DFT results

We ran a learned potential, which relaxed it where DFT didn't on Cs3AuSn4 (Cm) and found that its MLIP-optimized volume is 41.49 Å³ per atom, its energy of formation from structural optimisation using only a machine-learning force field is -0.344 eV atom⁻¹ and its energy above the hull after geometry optimization with a machine-learning force field alone is 29 meV per atom.
We ran r2SCAN meta-GGA on Ca3Cu3Si4 (Cmcm) and found that its total magnetic moment per atom is 0.00 μB per atom.
We ran DFT (PBE) on CsRbCuP (Amm2) and found that its atomic volume is 32.3 Å³ per atom.
When Na3FePtO5 (C2/m) is calculated with r2SCAN+U, the calculated energy gap is 0.83 eV.
When Li2EuBe2Ge2 (P63/mmc) is calculated with r2SCAN+rVV10, the crystallographic density Dx is 4.73 g cm⁻³, the signed distance to the hull of all other phases (positive above) is 23 meV per atom, the E_coh is 3.49 eV atom⁻¹ and the density of states at the Fermi level is 0.47 per eV per atom.
When PdTh2O5 (C2/m) is calculated with HSE06 hybrid DFT, the calculated energy gap is 1.69 eV.
We ran r2SCAN meta-GGA on RbKO (Pnma) and found that its atomic volume is 21.3 Å³ per atom.
We ran DFT (PBE) on Lu3HfIr4 (Im-3m) and found that its crystallographic density Dx is 16.39 g cm⁻³, its signed distance to the hull of all other phases (positive above) is 23 meV per atom, its E_coh is 6.92 eV atom⁻¹ and its density of states at the Fermi level is 0.74 per eV per atom.
We ran r2SCAN meta-GGA on CsBaFe4P4 (P4/mmm) and found that its maximum magnetic moment on an individual atom is 2.55 μB, its saturation magnetization is 0.00 T, its magnitude of the spin polarisation of the Fermi-level density of states is 0.0 % and its energy gain of the FM state over the most stable alternative spin configuration is -178 meV per magnetic atom.
We ran DFT (PBE) on Co2AlB2 (Cmmm) and found that its atomic volume is 9.0 Å³ per atom.
We ran HSE06 hybrid DFT on Ba2PoO4 (Cmce) and found that its calculated energy gap is 0.99 eV.
When LiBaSi2BO7 (C2) is calculated with r2SCAN meta-GGA, the total magnetic moment per atom is 0.00 μB per atom.